Crystal, Symmetry, Method, Heat of formation [eV atom⁻¹]
Ta₂VMn intermetallic, "P4/mmm, #123", r²SCAN, -0.04
RbMgMnCl5, C2/c, r2SCAN+U+rVV10, -1.96